Simulation summary

the first transition state in the aqueous cleavage of the Si-Ge bond of SiF3-GeH3 (a cluster model of SiGe) by HF, 3 further explicit waters, etchant at 1 mol/L, associative path; at this point: Si-F forms and 2 H transfers; B3LYP-D4/C-PCM; silicon–germanium separation along the bond to the leaving group 2.374 Å; absolute value of the imaginary frequency 101 cm-1; interatomic distance r(Si-F) for the developing bond 2.454 Å; angle θ between the incipient bond and the bond to the leaving group (LG) 78 °
O vacancy decorated with H and F near the interface of amorphous SiO2 on amorphous InGaZnO4, 1.3 Å deep in a-InGaZnO4, measured from interface 1; HSE06 (remark: one site in one model; a lower structure may be missing; not checked against measurements); passivation energy E_pass with H2 and F2 molecules as atom reservoirs, negative for exothermic, at mid-gap E_F of amorphous InGaZnO4 -4.85 eV; passivation reaction energy (negative if exothermic) from HF (Fermi level at mid-gap of amorphous InGaZnO4) -1.95 eV
1,3-diisopropyltriazene adsorbed on hydroxylated α-Al2O3(0001), with 15.3 bridging OH per nm², molecular adsorbate, areal density 0.73 nm⁻²; r2SCAN+rVV10; shortest donor-H-to-acceptor distance in N-H···O hydrogen bonds from the adsorbate 1.84 Å; maximum change in N–N bond length upon adsorption -0.023 Å; largest change in N-H bond length on adsorption 0.018 Å
bare Si(100) slab with p(2×2) dimer buckling, C atom (in C4F6, which has no bond to the surface; bonded to 2 F and 2 C; one of 2 alike) of reacted octafluorocyclobutane (split into C4F6 (with no bond to the surface) and 2 × F (on Si)), coverage = 0.85/nm2; PBEsol ΔSCF on r2SCAN+rVV10 geometries (remark: its lab check passed, but had no case like this; other products may be lower); E_B(C 1s) (adsorbate-free surface E_vac = 0, calibrated to one experimental line) 295.68 eV
H(ads) on bare Mo(110), atomic adsorption, adsorbate loading of 0.89 per nm²; r2SCAN+rVV10; shortest bond from adsorbate H to surface Mo 1.93 Å
SiF3 adsorbed on Si-terminated NbSi2(10-12); r2SCAN+rVV10//rev-vdW-DF2 (remark: the same calculation in rev-vdW-DF2 missed its lab check); formation energy referenced to gas-phase HF, SiH4 and H2 -4.67 eV
dissociative attachment process e + CFI2 → I + CFI⁻ in the gas phase; ωB97M-V//ωB97X-D3(BJ) (remark: not checked against measurements); thermodynamic energy threshold E_thr at 0 K -0.25 eV
GaP; r²SCAN; nearest-neighbor P–Ga distance (4 Ga atoms) 2.37 Å; stretching force constant between phosphorus and each of its 4 nearest gallium atoms 6.4 eV/Å²